Simulation summary

Within r2SCAN, ZnBeSe₂ (Pmn2₁) is found to have an occupation n_3d per Zn atom of 10, an occupied Zn 3d band center relative to the valence band maximum of -6.59 eV, an occupation n_4p per Se atom of 4.8 and an occupied Se 4p band center relative to the valence band maximum of -2.84 eV.
Rh₂PtIn (I4/mmm) was studied in r2SCAN, where its magnitude of the Rh spin magnetic moment with spin-orbit coupling equals 0.20 Bohr magnetons, its magnitude of the Pt spin magnetic moment with spin-orbit coupling equals 0.16 Bohr magnetons and its total spin mag. moment incl. SO coupling equals 0.53 μB per formula unit.
Within r2SCAN+rVV10, Ba₂P₇I (P2₁/m) is found to have a B/G of 1.74, a P-wave velocity VP of 3.88 km s⁻¹, a shear-wave speed cs of 2.21 km s⁻¹, a mean sound velocity vm of 2.46 km s⁻¹, a Debye characteristic temperature of 245 K and a κ_min of 0.52 W m-1 K-1.
Within r2SCAN, SrCa2YS4 (P2/m) is found to have a density of states at the Fermi level of 0.23 per eV per atom.
Within r2SCAN, RbZn₂F₆ (P3̄1m) is found to have a formation energy from the elements of -2.41 eV atom⁻¹.
Within r2SCAN, K2EuBe2F8 (R-3m) is found to have a minimum Be–F interatomic distance of 1.54 Å, a minimum Eu–F interatomic distance of 2.53 Å and a minimum K–F interatomic distance of 2.57 Å.
Within r2SCAN, HfPt7Si2 (I4/mmm) is found to have an interband part of Im ε(ω) at a photon energy of 0.5 eV of 20, an interband part of Im ε(ω) at a photon energy of 0.75 eV of 26, an interband part of Im ε(ω) at a photon energy of 1 eV of 28, an interband part of Im ε(ω) at a photon energy of 1.25 eV of 19, an interband part of Im ε(ω) at a photon energy of 1.5 eV of 20 and an interband part of Im ε(ω) at a photon energy of 2 eV of 27.
Ca₅Mg₄Ag (P4/mmm) was studied in r2SCAN, where its occupation n_4d per Ag atom equals 9.9 and its silver 4d band centre (filled states only, Fermi level at zero) equals -4.83 eV.